Computed values

W-site Cu at the symmetric tilt grain boundary with (103) boundary plane and [010] tilt axis in C11b WSi2, solute on the W site 2.0 Å away from the interface plane, boundary area of 1.00 nm² per solute atom by DFT (r2SCAN) (remark: not checked against measurements) → segregation energy E_seg (zero: solute substituting in bulk WSi2, negative: bound) -0.88 eV